| Compound | Space group | Functional | Result |
|---|---|---|---|
| TiNbZn4 intermetallic | Pmmm | DFT-r2SCAN | V/N 15.1 Å^3/atom |
| La2PtGe6 (lanthanum platinum germanide) | C2/m | DFT-r2SCAN | Ge 4s electron count per atom (filled states) 1.4; barycentre of the filled part of the Ge 4s band referenced to the Fermi energy -8.65 eV; Ge 4p electron count per atom (filled states) 2.7; barycentre of the filled part of the Ge 4p band referenced to the Fermi energy -3.20 eV |
| La6CoPt2 | P21/c | DFT-r2SCAN | computed E_gap with SO coupling 0.00 eV |
| SrCu3P2 (strontium copper phosphide) | C2/m | DFT-r2SCAN | worst-axis ρ0λ 75.9 ×10⁻¹⁶ Ω m² |
| Ca2Ir2Sn | C2/c | DFT-r2SCAN | V/N 22.4 Å^3/atom |
| ScCoGa intermetallic | P-62m | DFT-r2SCAN | V/N 15.4 Å^3/atom |
| Ca3Mg2Pd4 intermetallic | C2/m | DFT-r2SCAN | unscreened intraband plasma energy 4.72 eV; minimum unscreened plasma energy over polarizations 3.90 eV; lowest plasmon energy ħω_pl 7.34 eV; plasmonic figure of merit −ε′/ε″ at 633 nm 0.69; solar energy absorption of an opaque layer 35 %; light transmittance τv of a 10 nm layer 47 % |
| CaMnGe3 | P63/mmc | DFT-r2SCAN | Mn–Ge nearest-neighbor distance 2.51 Å; Ca–Ge nearest-neighbor distance 3.06 Å |
| La2NiRu intermetallic | Amm2 | DFT-r2SCAN | σ_abs/V for a small spherical nanoparticle in water at λ = 400–700 nm 12 μm²/μm³; σ_abs/V for a small spherical nanoparticle in water at λ = 700–1350 nm 3.3 μm²/μm³ |
| Na2DyWO4(PO4) | Ibca | DFT-r2SCAN | Dy 5d electron count per atom (filled states) 1.2; centroid of the occupied Dy 5d PDOS (E_VBM = 0) -2.93 eV; W 5d electron count per atom (filled states) 3.2; centroid of the occupied W 5d PDOS (E_VBM = 0) -3.16 eV; P 3p electron count per atom (filled states) 1.0; centroid of the occupied P 3p PDOS (E_VBM = 0) -4.65 eV |
| Zr2SiSb3 | P-4m2 | DFT-r2SCAN | Re εr at 633 nm wavelength 22; dielectric loss factor ε″ at 633 nm wavelength 24 |
| ordered Hf0.5Zr0.5Fe2 | F-43m | DFT-r2SCAN | spectral reflectance R(λ) at 450 nm 55 %; spectral reflectance R(λ) at 550 nm 59 %; spectral reflectance R(λ) at 633 nm 60 %; spectral reflectance R(λ) at 650 nm 60 % |